Simulation summary

Within hybrid DFT (HSE06), In3Ga3NPSb4 (Pmm2) (remark: doubtful: the cell and its end members may not have kept one structure) is found to have an enthalpy of mixing ΔH_mix from the Pmm2 end members In6NPSb4 and Ga6NPSb4 of 37.29 meV atom⁻¹. Within hybrid DFT (HSE06), InGa5NPSb4 (Pmm2) (remark: doubtful: the cell and its end members may not have kept one structure) is found to have an enthalpy of mixing ΔH_mix from the Pmm2 end members In6NPSb4 and Ga6NPSb4 of -36.59 meV atom⁻¹.